Computed values

compound	space group	case	theory	remark	result
fluorinated wurtzite ZnO(0001), with 5.6 bridging F per nm²	-	etch step *ZnF2 + *O + HF(g) + H2O(g) → *ZnF2-F + *O-H + H2O(g) (HF splitting its H-F bond over ZnF2 and O, with H2O as the proton's relay), 1.08 nm² cell	RPBE//r2SCAN+rVV10	not checked against measurements; a higher saddle may lie on the way; other bonds change too; the barrier may be largely the molecule's release from another site; the polar slab has an unscreened field; the product isn't quite the equation's	transition-state energy relative to the adsorbed products 1.03 eV
diamond cubic silicon	#227	defect pair of a Pt substitutional and an O interstitial (Pt_Si–Oᵢ), charge +1, spin 1/2, about Cs symmetry, nucleus: Si with 3 Si at 2.36 to 2.39 Å and 1 Pt at 2.37 Å, 2.37 Å from the atom with the most spin, mean of 2 alike	HSE06	probably depends on the cell's size	local spin population from Voronoi analysis 0.079 electrons; s contribution to the site's PAW-sphere spin magnetisation 0.002 electrons; p-projected spin magnetization within the atom's PAW sphere 0.025 electrons; d-orbital spin population in the atom's PAW sphere 0.004 electrons
an O vacancy near the interface of amorphous HfO2 on amorphous InGa3Zn2O8	-	0.9 Å into the amorphous HfO2 from interface 2, total charge +1, reaction: H in the O vacancy → the vacancy + H on a nearby anion	HISS	one path at one site in one model; the products have a lower arrangement; not checked against measurements	reverse barrier 0.14 eV; energy of reaction (final minus initial state) 1.64 eV
amorphous InGaZnO₄	-	O atom (bonded to 1 In and 2 Ga; 3.02 Å from the defect) at an O vacancy (charge 0; the missing O was bonded to 2 In and 1 Ga; nearest metals In at 1.9 Å, In at 1.9 Å, Ga at 3.0 Å, In at 3.1 Å and Ga at 3.5 Å)	LAK on r2SCAN geometries	such values missed their lab check; a learned potential made the glass	nuclear quadrupole coupling constant C_Q of ¹⁷O 5.22 MHz
pristine NiSi(010) in the Pnma setting with b as the smallest lattice parameter	-	C atom (bonded to H and 2 C, and to Si of the surface) of intact adsorbed thiophene, adsorbed at an areal density of 0.89/nm²	r2SCAN on r2SCAN+rVV10 geometries	the thin slab distorts; the surface is metastable, as it has a lower form	ground-state Bader charge of C -0.51 e; q_Bader(C) with the core hole (hole charge included) -1.24 e; ΔN_Bader of the adsorbate (core-hole state minus ground state, overestimates charge transfer) 0.65
Ge-doped GaN (P63mc, 2.08% of Ga sites substituted, 9.2×10²⁰ cm⁻³)	-	neutral dopants on a regular lattice, r2SCAN cell of the dopant-free crystal, SOC off	HSE06 on r2SCAN geometries	not checked against measurements	ΔE_V on doping (host-core aligned) -0.039 eV; VBM spectral weight 98 %; projection of the VBM state onto Ge 0.2 %; ΔE_CBM (doped minus undoped, host cores aligned) -0.166 eV; spectral weight P_Km(k) of the conduction band edge state 99 %; Ge-projected weight of the conduction-band edge 1.6 %
amorphous SiO₂ with 4.1×10¹⁴ OH/cm²	-	tricarbonyl(2,3-dimethylbutadiene)ruthenium adsorbed on a full inhibitor layer of butylphosphonic acid (bound by BuPO3H2 + OH* → PC4H10O3* + H2O; 3.4 per nm²), cell footprint 1.45 nm²	r2SCAN+rVV10	not checked against measurements; one patch of a glass that a learned potential made; the slab has a lower form	molecular adsorption energy, E(surface + molecule) − E(surface) − E(molecule) -0.73 eV
clean Ru(0001) surface	-	reaction [C4H10O3P]H* + Ru(EtCp)(dmpd) → [C4H10O3P]Ru(EtCp)* + Hdmpd (Ru(EtCp)(dmpd) = (2,4-dimethylpentadienyl)(ethylcyclopentadienyl)ruthenium) at a full inhibitor layer of butylphosphonic acid (bound by BuPO3H2 → PC4H10O3* + ½ H2; 5.7 per nm²), less one molecule per cell,, cell footprint 1.57 nm²	rev-vdW-DF2//r2SCAN+rVV10	not checked against measurements; from a constrained structure, not a true saddle; the reference layer relaxed to a lower form	E_TS − E(separated reactants) 3.97 eV; activation barrier from the adsorbed state 4.48 eV
gas-phase dissociative ionization e⁻ + InEt(hmds) → In(hmds)⁺ + C2H5 + 2 e⁻	-	hmds: bis(trimethylsilyl)amido	PBE0-D3(BJ)//ωB97X-D3(BJ)	not checked against measurements	thermodynamic energy threshold E_thr at 0 K 7.94 eV
t-HfO₂ (space group P42/nmc) with 12.5% V on the cation sublattice and 3.12% compensating cation vacancies per cation site	-	0 GPa, Hf₂₇V₄O₆₄ quasirandom supercell, single configuration	r2SCAN+rVV10	the tetragonal cell is distorted, and is tetragonal only on average	average Z*_Born(V) 5.00 e; average Z*_Born(Hf) 5.32 e; average Z*_Born(O) -2.56 e
gas-phase reaction Ta(CH3O)5 → Ta(CH3O)3(HCHO) + CH3OH	-	-	RPBE//PBE0-D3(BJ)	not checked against measurements	ΔH_r(T = 298 K) 137.7 kJ mol⁻¹
surface-bound SiH₃ on the (0001) facet of cobalt	-	0.85 nm² of surface per periodic cell	RPBE//rev-vdW-DF2	not checked against measurements	integral formation energy per adsorbate at 1.2 nm⁻², SiH₄(g)/H₂(g) references -0.95 eV; integral formation energy per adsorbate at 2.4 nm⁻², SiH₄(g)/H₂(g) references -0.78 eV
surface reaction AlHCl₂_ads → AlHCl_ads + Cl_ads on single-crystal Rh(111)	-	-	harmonic transition-state theory on rev-vdW-DF2	this method missed its lab check on barriers	log10 of the forward rate coefficient in s⁻¹ at 200 °C 10.6; log10 of the forward rate coefficient in s⁻¹ at 300 °C 10.9; log10 of the forward rate coefficient in s⁻¹ at 400 °C 11.1; log₁₀ of the surface reaction probability per collision from the gas phase at 300 °C 0.0
otherwise H-covered 4H-SiC(11-20)	-	reaction SiH2(g) → SiH2* (addition to dangling bonds; the Si atom bridges the two sites) at two bonded surface atoms (bare Si and bare C), 1.07 nm² cell	ωB97M-V//r2SCAN+rVV10	not checked against measurements; a structure isn't fully relaxed	E(product) − E(separated reactants) -3.27 eV
reaction AlH(N(CH3)2)2* → Al(N(CH3)2)2* + H* on Al/Rh-terminated RhAl(110)	-	-	RPBE//rev-vdW-DF2	this method puts whole depositions too far uphill	reaction energy relative to isolated adsorbed species, without coadsorbate interactions 0.06 eV
a-Si₃N₄ with mixed NH₂/NH termination (restructured, 1.7 NH₂ groups/nm² exchanged for Cl)	-	simulation cell with a 1.16 nm² cross-section parallel to the surface	r2SCAN+rVV10	from a provisional projection; one patch of a glass that a learned potential made	⟨ICOHP⟩ of intact Si–N back bonds, before modification, surface Si sites taking up 1 added Cl -7.89 eV; mean ICOHP of remaining silicon–nitrogen back bonds after the modification at surface Si attached to 1 added Cl -8.03 eV
aluminum nitride (AlN)	#186	cleavage along a (10-10) plane decorated with H interstitials, wurtzite, 6.47 H atoms/nm² (1 per primitive surface cell), charge-neutral supercell, cleaved across an interlayer spacing of 1.79 Å, both faces terminated by Al and N	r2SCAN	-	maximum local magnetic moment at a rigid opening of 0.25 Å 0.30 μB; maximum local magnetic moment at a rigid opening of 0.45 Å 0.29 μB; maximum local magnetic moment at a rigid opening of 0.65 Å 0.28 μB; maximum local magnetic moment at a rigid opening of 0.9 Å 0.26 μB; maximum local magnetic moment at a rigid opening of 1.4 Å 0.24 μB; maximum local magnetic moment at a rigid opening of 2.2 Å 0.29 μB
structurally distorted (100)-oriented cubic TaN with a bare surface	-	S atom (bonded to H and C, and to Ta of the surface) of intact adsorbed EtSH, adsorbed at an areal density of 0.65/nm²	RPBE ΔSCF on r2SCAN+rVV10 geometries	its lab check passed, but had no case like this; the thin slab distorts; the surface is metastable, as it has a lower form; the slab is probably too thin, so it may be 0.4 eV off	S 2p3/2 binding energy (referenced to the Fermi level, calibrated to one measured line) 164.19 eV
near-interface N-Si2 dangling bond in the Si₃N₄/Si(001) system	-	4.1 Å into the amorphous Si3N4 from interface 2, total charge 0, reaction: N• + H2 → N-H + H	RPBE	one path at one site in one model; the start was held apart, and is no minimum; the H2 is bound to the site; the released atom ends up bonded, not free; a doubtful saddle; no saddle lies above both ends; a carrier stays in the bands, so the reacting atoms have another charge; not checked against measurements	ΔE‡ (forward) 0.00 eV
hydroxylated α-Al₂O₃(0001) surface with 15.3 bridging OH groups per nm²	-	band of the rock of CH3 bonded to Si (the 2nd highest in wavenumber of 3 such; 2 modes per cell) at the reacting site after the step O-H* + SiMe3(NMe2) → O-SiMe3* + HNMe2, cell covering 1.4 square nanometres	r2SCAN+rVV10	not checked against measurements; the product may have lower forms	infrared intensity per cell for polarization perpendicular to the surface 2.7 km/mol
GaAl7N8	Cm	B on N's site, an ordered alloy, on the 4b site with 3 Al + 1 Ga neighbours at a mean 1.90 Å	DD-RSH-CAM	-	zero-phonon line for hole capture in charge state -1 3.31 eV; lattice relaxation energy for hole capture by the -1 charge state 0.73 eV; mean phonon energy E_ph for capture of a hole by the -1 charge state 75 meV; lower bound to the Huang-Rhys S factor for hole capture at a centre in charge state -1 9.7; classical activation barrier to radiationless hole capture at a centre of charge -1 2.26 eV; E_em (radiative h⁺ capture, initial charge -1) 2.57 eV
hafnium dioxide (HfO₂)	#29	Hf monovacancy (V_Hf), charge -1, spin 1/2, about C1 symmetry, nucleus: O with 1 O at 1.32 Å and 1 Hf at 2.40 Å, part of the defect and with the most spin	DD-PBE0 on HSE06 geometries	the state is in doubt; the electron may be partly the host's own	¹⁷O hyperfine coupling (A_xx + A_yy + A_zz)/3 -50.0 MHz; ¹⁷O axial hyperfine parameter b with A∥ = a + 2b -104 MHz; C_Q(¹⁷O) 16.8 MHz; local spin population from Voronoi analysis 0.608 electrons
SiO₂ (amorphous, Si:OH = 6:1, model formula Si₃₆O₇₅H₆)	-	reaction Si-OH + HCl → Si-Cl + H2O of one molecule with one Si-OH bond, at one 1.62 Å bond picked for a low product, with the attacked Si bonded to 4 O, and the leaving O to 1 H and 1 Si at an angle of 124° to the bond, in the product	r2SCAN+rVV10	the glass is a bond-switching model	distance of the molecule's chlorine atom from the attacked silicon atom 2.03 angstrom
Lu3Ni8Al	P63/mmc	r2SCAN structure	LAK	-	specific Sharvin conductance, (0001) plane 0.486 ×10¹⁵ S/m²; specific Sharvin conductance, (10-10) plane 0.312 ×10¹⁵ S/m²; specific Sharvin conductance, (11-20) plane 0.316 ×10¹⁵ S/m²; specific Sharvin conductance, (10-11) plane 0.343 ×10¹⁵ S/m²